Computed values

Within DFT-LDA, W4S3Se5 in Cm (-0.75% biaxial strain in the (100) plane) is found to have a directionally averaged hole effective mass (harmonic mean) of 0.778 m₀.
MoW2GeSi5 in Fmm2, No. 42 ((001) biaxial strain, ε = +2.4%) was studied in DFT-LDA, where its strain-induced change in total energy equals 23.37 meV per atom and its mean in-plane normal stress in the tension-positive convention equals 11.28 GPa.
Within DFT (PBEsol), GeNiSi in F-43m, No. 216 ((001) biaxial strain, ε = +1%) is found to have a crystallographic density Dx of 6.186 g/cm³, a mean NN distance of 2.404 angstrom, a d_min(Ge–first shell) of 2.404 angstrom, a distance from germanium to the furthest atom in its first coordination sphere of 2.404 angstrom and a relative change in the (001) interplanar spacing of -1.248 %.
In experiments on unstrained AlAs (F-43m), the band gap is 2.17 eV (300 K, indirect). wurtzite aluminium arsenide in P63mc, No. 186 (at the lattice parameters of GaAs) was studied in DFT (PBEsol), where its calculated band gap equals 1.59 eV.
MoZrSe2Te2 in Cm, No. 8 ([001] axis strained uniaxially by +2%) was studied in PBE+D3(BJ), where its distance from selenium to the furthest atom in its first coordination sphere equals 2.643 angstrom and its mean ε_trans equals -0.548 %.
Within DFT (PBE), SnGe4SiN8 in C2/m, No. 12 ((010) biaxial strain, ε = -1.2%) is found to have an electron effective mass m* of 0.20 m₀.
Ru2GeSi in P4/mmm (-1% biaxial strain in the (110) plane) was studied in revTPSS (remark: doubtful), where its average electron speed at the Fermi level equals 7.827 10⁵ m/s.
Within PW91, CuCs2F6 in Fm-3m, No. 225 ((001) biaxial strain, ε = -4.5%) is found to have a net magnetization of 0.11 μ_B/atom.